{"compound": "the reaction Ti(CH3CH(CH2)CH3)CpCl2* → Ti(CH3C(CH2)CH3)CpCl2* + H* on Al-terminated γ-TiAl(110)", "method": "RPBE//rev-vdW-DF2", "remark": "may include the slab's own magnetism; the barrier may be far too high, as the path may not begin at the reactant's lowest pose; further bonds break past the saddle", "activation barrier relative to the adsorbed reactant [eV]": 0.68}
{"compound": "an O vacancy with 2 N in place of 2 O beside it near the interface of amorphous SiO2 on amorphous InGaZnO4", "system": "2.2 Å into the amorphous InGaZnO4 from interface 1", "method": "TASK", "remark": "one site in one model; the glass itself may hold the carrier; the same calculation in HSE06 missed its lab check", "+2/+1 trap level above the valence band edge of amorphous InGaZnO4 [eV]": 0.33, "+1/0 trap level above the valence band edge of amorphous InGaZnO4 [eV]": 0.86}
{"compound": "zinc-blende InP", "space_group": "F-43m, no. 216", "system": "defect pair of Mg incorporated on the In sublattice and N incorporated on the P sublattice, charge -1, atom: N with 1 Mg at 2.10 Å and 3 In at 2.23 Å, part of the defect", "method": "PBEsol ΔSCF on r²SCAN geometries", "remark": "such values missed their lab check; one k-point can split like atoms by about 0.3 eV", "N 1s BE shift referenced to the nitrogen-on-phosphorus defect with charge 0 [eV]": -0.54}
{"compound": "NiAl (CsCl prototype), Σ5 (210)[001] symmetric tilt GB, W on Ni site", "system": "area per solute atom of 0.73 nm²", "method": "DFT-PBEsol", "remark": "not checked against measurements", "ΔE_seg for the lowest-energy segregation site, bulk NiAl substitutional reference (negative = attractive) [eV]": -0.29}
{"compound": "zinc-blende ZnS", "space_group": "F-43m", "system": "Pd on Zn's site", "method": "DFT-r2SCAN", "minimum Pd–S interatomic distance in charge state +1 [angstrom]": 2.38, "off-center distance of the Pd dopant, charge state +1 [angstrom]": 0.05, "minimum Pd–S interatomic distance in charge state 0 [angstrom]": 2.39, "off-center distance of the Pd dopant, charge state 0 [angstrom]": 0.19, "minimum Pd–S interatomic distance in charge state -1 [angstrom]": 2.40, "off-center distance of the Pd dopant, charge state -1 [angstrom]": 0.04}
{"compound": "V_Si near the Si2N2O/Si(001) interface", "system": "5.0 Å into the Si from interface 2, at a site bonded to 4 Si", "method": "DFT-HSE06", "remark": "one site in one model; one charge is only metastable; a nearby site is lower; a lower state of another sort isn't counted; its rebonding leaves an atom further out short of a bond; not converged with the cell's size; this method missed its lab check", "+1/0 trap level above the valence band edge of amorphous Si2N2O [eV]": 1.75, "CTL (+1/0) depth below the a-Si2N2O CBM [eV]": 3.26}
{"compound": "α-Al2O3(0001) (hydroxylated, bridging OH: 15.3 nm⁻²)", "system": "band of the symmetric Si-C stretch of CH3 bonded to Si (one mode per cell) at the reacting site after the step O-H* + SiMe3(NMe2) → O-SiMe3* + HNMe2, 1.4 nm² surface cell", "method": "DFT-PBEsol", "remark": "not checked against measurements; the product may have lower forms", "per-cell infrared absorption intensity for light polarized normal to the surface [km/mol]": 0.9}
{"compound": "manganese-containing Σ = 13 (510)[001] symmetrical tilt boundary in body-centred cubic Mo", "system": "substitutional (Mo replaced), solute loading 3.95 atoms per nm²", "method": "DFT-PBEsol", "remark": "the functionals differ on the solute's moment", "Mn dopant magnetic moment [μ_B]": 0.00}
{"compound": "Ni segregated at the Σ3 (111)[1-10] symmetric tilt grain boundary in fcc Rh", "system": "area per solute atom of 0.75 nm²", "method": "DFT-r2SCAN", "remark": "not checked against measurements; the host has moments that may be an artifact", "FS segregation energy with the solute in its most stable site on either fracture surface, substitutional site in bulk Rh as zero (negative = bound) [eV]": -0.23}
{"compound": "near-interface As dangling bond back-bonded to one Al, one Ga and one In in Al2O3/As-terminated In0.5Ga0.5As(001)", "system": "1.0 Å into the In0.5Ga0.5As from interface 2, the lower As-terminated (001) face of In0.5Ga0.5As against Al2O3, total charge 0, reaction: As-H + HCl → As-Cl + H2", "method": "DFT-r2SCAN", "remark": "one path at one site in one model; an end point may not be fully relaxed; more than one step, with one saddle converged; not checked against measurements", "transition-state energy ETS referenced to the isolated neutral passivated dangling bond and HCl(g) [eV]": 1.46}
{"compound": "hydrogen-passivated Si0.5Ge0.5(100)-2×1 surface with a single H bonded to every dimer atom", "system": "etch step (*GeH)(*Si)2Si(OH) + H2O(g) + H2O(g) → (*GeH)(*Si)Si(OH)2 + *SiH + H2O(g) (H2O breaking the Si-Si back bond, with a second H2O as the proton's relay), 1.22 nm² surface cell, reaction at Si breaking its 2.36 Å bond, initial-state bond distances 1.66 Å (O), 2.35 Å (Si), 2.36 Å (Si) and 2.47 Å (Ge)", "method": "rev-vdW-DF2//r²SCAN+rVV10", "remark": "r2SCAN+rVV10 missed its lab check on barriers; one random arrangement of the alloy", "activation energy Ea with respect to the adsorbed reactant state [eV]": 1.50, "barrier height relative to the separated reactants [eV]": 0.60, "Ea,rev (from adsorbed products) [eV]": 1.36}
{"compound": "amorphous multicomponent oxide with In, Ga and Zn cations in a mole ratio of 5:1:6", "system": "O atom (bonded to 1 In, 1 Ga and 1 Zn; 3.06 Å from the defect) at interstitial H (charge -1; as a hydroxyl; nearest metals Zn at 2.6 Å, In at 2.7 Å, Ga at 2.8 Å, Zn at 2.8 Å and In at 2.8 Å)", "method": "LAK on r²SCAN geometries", "remark": "such values missed their lab check; a learned potential made the glass; it may ionize in a larger cell; metals trap two of the electrons, and in HSE06 such forms are almost never as stable as charge +1", "¹⁷O QCC (C_Q) [MHz]": 3.87}
{"compound": "one Sr atom on free-standing monolayer 1H-WS2 with O in place of one S of the upper face", "method": "RPBE on r²SCAN+rVV10 geometries", "remark": "not checked against measurements; assumes that the spin changes freely", "through-layer migration barrier for an atom landing on the upper face, relative to its landing site [eV]": 8.45, "activation energy for passing through the sheet from below, starting from the landing site [eV]": 7.84}
{"compound": "α-quartz SiO2", "space_group": "P3221, no. 154", "system": "defect pair of P incorporated on the Si sublattice and H at an interstitial site, spin state with total moment 0 μB for defect charge 0 and 1 μB for defect charge -1", "method": "HISS", "remark": "one charge is never the lowest (negative U); such values missed their lab check", "vertical electron photoionization energy of the defect in charge state -1 [eV]": 3.24, "vertical emission energy for radiative hole capture at charge state -1 [eV]": 5.73}
{"compound": "gaseous Hf(GeH3)(NMe2)3", "system": "name: tris(dimethylamido)(germyl)hafnium", "method": "r²SCAN-D4//ωB97X-D3(BJ)", "remark": "not checked against measurements", "IP_vert [eV]": 7.37, "adiabatic ionisation potential (AIP) [eV]": 7.24}
{"compound": "InGaZnO4", "space_group": "P2/m, no. 10", "system": "defect pair of N incorporated on the O sublattice and an In vacancy defect, Ga and Zn ordered in rows, charge +1, spin 1/2, on the In site with 6 O at a mean 2.19 Å and the O site with 1 Ga and 3 In at a mean 2.15 Å, about C1 symmetry, nucleus: N with 2 O at 1.37 to 1.38 Å, part of the defect and with the most spin", "method": "DFT-HSE06", "¹⁴N isotropic hyperfine coupling constant [MHz]": 44.8, "axial part b of the ¹⁴N hyperfine interaction (A∥ = a_iso + 2b) [MHz]": 43.4, "¹⁴N nuclear quadrupole coupling constant [MHz]": 5.12, "EFG asymmetry parameter η": 0.43, "∫(ρ↑ − ρ↓) dV over the atom's Voronoi cell [electrons]": 0.711, "Ns↑ − Ns↓ in the atom's PAW sphere [electrons]": 0.024}
{"compound": "hydroxylated wurtzite ZnO(0001) surface with 5.6 OH per nm² in bridge sites", "system": "surface Zn atom (bonded to 3 O, and to N of the adsorbate; 1.2 Å below the adsorbate-free surface's top heavy atom; one of 2 alike) beside the adsorbed product of the step O-H* + Sn(tBu)(NMe2)3 → O-Sn(tBu)(NMe2)2* + HNMe2, surface coverage 0.92 nm⁻²", "method": "PBEsol ΔSCF on r²SCAN+rVV10 geometries", "remark": "its lab check passed, but had no case like this; the slab has an unscreened polarization field; the slab's own field lowers the top's lines by roughly 0.2 eV against the substrate's; its calibration, in a metal, may not carry over; the product may have lower forms", "Zn 2p3/2 core-level binding energy (CLBE, from the surface's pre-adsorption vacuum level, aligned to one measured peak) [eV]": 1024.13}
{"compound": "monoclinic ZrO2", "space_group": "P21/c", "system": "La on Zr's site next to N on O's site, charge 0, on the O site with 4 Zr at 2.15 to 2.27 Å", "method": "DFT-r2SCAN", "mean Bader charge per atom for 2 O atoms lying 2.4 Å from the defect center [e]": -1.35, "QTAIM charge of a single Zr atom 2.6 Å away from the defect centre [e]": 2.59, "QTAIM charge of a single Zr atom 2.7 Å away from the defect centre [e]": 2.60, "QTAIM charge of a single O atom 2.7 Å away from the defect centre [e]": -0.92, "QTAIM charge of a single O atom 2.9 Å away from the defect centre [e]": -1.29, "QTAIM charge of a single Zr atom 3.0 Å away from the defect centre [e]": 2.63}
{"compound": "amorphous Ga-Zn-O with Ga:Zn = 2:1", "system": "Ga atom (bonded to 4 O and 1 H; to 4 O without the defect; 1.51 Å from the defect) at an O vacancy holding one H (charge -1; as H on metal; the missing O was bonded to 3 Ga; nearest metals Ga at 1.5 Å, Ga at 2.0 Å, Zn at 2.7 Å, Ga at 2.8 Å and Zn at 3.4 Å)", "method": "HSE06 on r²SCAN geometries", "remark": "such values missed their lab check; a learned potential made the glass; metals trap two of the electrons", "⁷¹Ga quadrupolar coupling constant C_Q [MHz]": 7.6}
{"compound": "TiN(100) surface, no adsorbates or surface termination groups", "system": "reaction Ti(OiPr)4 → Ti(OiPr)3* + OiPr* (dissociative adsorption), 1.16 nm² supercell", "method": "r²SCAN+rVV10", "remark": "a structure isn't fully relaxed; crowded by its periodic images", "Bader charge of the reacting N atom at the transition state [e]": -1.75, "Bader charge of the reacting O atom at the transition state [e]": -1.21}
{"compound": "NbC", "space_group": "Fm-3m, no. 225", "system": "diffusion of interstitial Si", "method": "PBEsol on r²SCAN geometries", "remark": "not checked against measurements; the ideal crystal is unstable in this method", "3D migration barrier [eV]": 3.00, "transition-state solution energy of Si, highest saddle, vs. elemental bulk Si [eV]": 9.06}
{"compound": "tellurium-doped AlAs (F-43m) with a dopant concentration of 3.4×10²⁰ atoms/cm³ (1.56% of the arsenic replaced)", "system": "without spin-orbit coupling, periodic arrangement of neutral dopant atoms, undoped bulk r2SCAN cell dimensions", "method": "DFT-r2SCAN", "remark": "not checked against measurements", "free-electron-to-donor ratio n/ND": 1}
{"compound": "hydroxylated m-HfO2(-111) with 2.3 terminal and 2.3 bridging OH groups per nm²", "system": "band of the C-C stretch of CH bonded to two C and Ru (mixed with the bend of CH bonded to two C and Ru; 3 modes per cell) at the reacting site after the step O-H* + Ru(EtCp)(dmpd) → O-Ru(EtCp)* + Hdmpd (dmpd = 2,4-dimethylpentadienyl), 1.3 nm² surface cell", "method": "r²SCAN+rVV10", "remark": "the product may have lower forms", "average length of the stretching bonds [angstrom]": 1.435, "longitudinal Cartesian force constant between the bonded atoms [eV/Å²]": 27.2, "share of the assigned vibration in the band [%]": 45}
{"compound": "freestanding (210)-oriented brookite (Pbca) TiO2 film 4 cation layers thick", "system": "indices for (a, b, c) = (9.2, 5.4, 5.1) Å, 4 HF(ads) per 73 Å² on each side", "method": "PBEsol on r²SCAN+rVV10 geometries", "remark": "not checked against measurements", "E_surf (mean of both faces, relative to the crystal and free HF at 0 K) [J m⁻²]": -0.46, "total-energy change on adsorption per HF added to the pristine slab (negative if stabilizing) [eV]": -1.423}